Computed values

Q: What does PBE give for rock-salt lithium hydride?
A: The calculated energy band gap is 2.99 eV.